Task: estimate the OFR2 result for the (110) facet of Nb3In [No. 123] (12.0 Å film).
Answer: workfunction 4.58 eV

Task: estimate the HSE12 result for the (11-20) facet of La2RhAs2 [No. 194] (8.5 Å film).
Answer: workfunction 3.69 eV

Q: What does rVV10 give for a two-dimensional crystal of NbMo2Se4Te2 [No. 8] (2 layers)?
A: The workfunction is 5.34 eV.

Q: What does PBEsol give for the (110) facet of ScNi2Ga [No. 225] (8.4 Å film)?
A: The workfunction is 3.86 eV.